LDA predicts that ordered W0.5Mo0.5Al5 in No. 149 (at 8 GPa) has a density of states within about 0.4 eV of the Fermi level of 0.170 states/eV per atom.
MACE-MPA-0 (machine-learned potential) gives hexagonal MoP an energy of formation of -0.67 eV per atom.